Na₂Pb₃USe₆ (C2/m)
functional: r2SCAN+rVV10
mean electron mass: 12.00 m_e

CaLa₂Ga₆ (P6/mmm)
functional: DFT-r2SCAN
nearest neighbours (Ga–Ga): 2.47 Å
nearest neighbours (Ca–Ga): 3.33 Å
nearest neighbours (La–Ga): 3.33 Å

LaNi2RuGa4 (R-3m)
functional: DFT-r2SCAN
mean Bader charge (La): 1.43 e
mean Bader charge (Ni): -0.45 e
mean Bader charge (Ru): -0.69 e
mean Bader charge (Ga): 0.04 e

La₄Zn₃Si₅ (P6̄m2)
functional: DFT-r2SCAN
elastic constant (C11): 167 GPa
elastic constant (C12): 49.8 GPa
elastic constant (C13): 44.5 GPa
elastic constant (C33): 130 GPa
elastic constant (C44): 63.4 GPa

Sr₂Ir₃AuGe₄ (P4̄m2)
functional: DFT-r2SCAN
colour CIELAB (L*): 78
colour CIELAB (a*): 1
colour CIELAB (b*): 9
colour CIELAB (C*): 9

Sm₂MnGa₆ (Fm3̄m)
functional: DFT-r2SCAN
mean Bader charge (Sm): 1.44 e
mean Bader charge (Mn): 0.30 e
mean Bader charge (Ga): -0.53 e

Ra(BF₄)₂ (C2/m)
functional: DFT-HSE06
calculated least direct gap: 10.43 eV
calculated band gap with spin-orbit coupling: 10.41 eV
calculated least direct gap with spin-orbit coupling: 10.44 eV

Sc2MgSn2 (P4/mbm)
functional: DFT-r2SCAN
permittivity at 633 nm (ε1): 1.0
permittivity at 633 nm (ε2): 21

NpPO₄ (P2₁/c)
functional: DFT-r2SCAN
nearest neighbours (P–O): 1.53 Å
nearest neighbours (Np–O): 2.43 Å

Y₃AmV₄O₁₆ (C222)
functional: DFT-r2SCAN
energy of formation: -3.22 eV/atom

Y₂CoNi₃Si₄ (P4̄m2)
functional: DFT-r2SCAN
field gradient Vzz (Y): 2.63 ×10²¹ V/m²
field gradient's asymmetry (Y): 0.21
field gradient Vzz (Co): -2.32 ×10²¹ V/m²
field gradient's asymmetry (Co): 0.00
quadrupole coupling size (Co): 23.5 MHz
highest NQR line (Co): 5.05 MHz

TaV (P63/mmc)
functional: DFT-r2SCAN
mean interband ε2 from 800 to 2500 nm: 50

Sc₅ZnGa₄ (P4/mmm)
functional: DFT-r2SCAN
shear modulus: 42.2 GPa
Young's modulus: 108 GPa
Poisson ratio: 0.29
density: 5.09 g/cm³
hydrostatic bulk modulus: 84.2 GPa
universal anisotropy index: 3.7

Cu11Ga3 (Amm2)
functional: DFT-r2SCAN
interband ε2 (3 eV): 7.5
interband ε2 (5 eV): 7.2

K₂Ga₂As₂O₇ (Imm2)
functional: DFT-r2SCAN
energy above hull: 23 meV/atom
cohesive energy: 4.36 eV/atom
density: 3.40 g/cm³

EuGd(PO₄)₂ (I4̄m2)
functional: DFT-r2SCAN
magnetisation: 1.01 T

LaY₅In₃ (P6₃/mcm)
functional: DFT-r2SCAN
energy of formation: -0.49 eV/atom

Bi2MnIrO8 (Cmmm)
functional: r2SCAN+U
shear modulus: 64.7 GPa
Young's modulus: 166 GPa
Poisson ratio: 0.29
density: 8.64 g/cm³
hydrostatic bulk modulus: 123 GPa
universal anisotropy index: 2.5

Hf₃Se₂ (I4/mmm)
functional: r2SCAN+rVV10
bulk modulus: 69 GPa

MoCo₂Ru (P4/mmm)
functional: DFT-r2SCAN
energy of formation: 0.12 eV/atom

manganese(II) sulfite (R3̄)
functional: r2SCAN+U shifted to the HSE06 gap
onset of direct absorption at 1 per μm: 5.61 eV
calculated onset above band gap: 0.10 eV
onset of direct absorption at 10 per μm: 5.78 eV
direct absorption at 589 nm: 0.00 per μm
efficiency of an ideal solar cell 0.5 μm thick by direct absorption: 0.0 %

Mg₈Ir₂Ga (C2/m)
functional: DFT-r2SCAN
unscreened plasma energy of free electrons: 3.86 eV
least unscreened plasma energy over polarisations: 3.26 eV
lowest plasmon: 12.54 eV
plasmonic quality −ε1/ε2 at 633 nm: 0.37
sunlight absorbed by an opaque piece: 35 %
daylight through a 10 nm film: 19 %

Li₄PbCu₃F₁₂ (Im3̄)
functional: r2SCAN+U
net moment: 0.15 μB/atom

ScTi2Sn (Cmcm)
functional: DFT-r2SCAN
plasma frequency: 1.71 eV
rms Fermi velocity: 1.86 ×10⁵ m/s
resistivity times mean free path: 38.3 ×10⁻¹⁶ Ω m²
lowest plasma frequency: 0.91 eV
highest plasma frequency: 2.34 eV
resistivity times mean free path along best axis: 21.2 ×10⁻¹⁶ Ω m²